DFT results

formula  system  method  remark  E_seg at the most stable segregation site, relative to a substitutional site in bulk IrAl (negative if bound) [eV]
IrAl (CsCl prototype), Σ3 (111)[1-10] symmetric tilt grain boundary, Cu on Al site  A = 0.62 nm² per solute  DFT (PBEsol)  not checked against measurements  0.79